formula, case, functional, remark, ΔE_seg from a substitutional site in bulk NiSi2 (negative = attractive) [eV]
Sb on a Si site at the Σ5 (310)[001] symmetric tilt grain boundary of CaF2-type NiSi2, "solute replacing Si at 0.9 Å from the GB plane, coverage of 1 atom per 0.92 nm²", r²SCAN, not checked against measurements, -1.14